Calculated properties

| compound | symmetry | case | functional | remark | result |
|---|---|---|---|---|---|
| magnesium interstitial in amorphous W₅₀Si₂₀N₃₀ | - | geometry-optimized from the largest cavities, site average | r²SCAN | a learned potential made the glass | Bader charge of Mg at its equilibrium site 1.66 e; Bader volume of Mg at its equilibrium site 4.9 Å^3; Mg magnetic moment at the energy minimum 0 μB; shortest interatomic distance from Mg after relaxation 2.13 Å |
| cubic CHf | Fm3̄m | interstitial Mg atom (Mgᵢ) | r²SCAN | - | net Bader charge of magnesium 1.54 e; local magnetic moment on Mg 0 μB; relaxation volume 18.1 Å^3; d_min(Mg-C) 2.05 Å; d_min(Mg-Hf) 2.33 Å |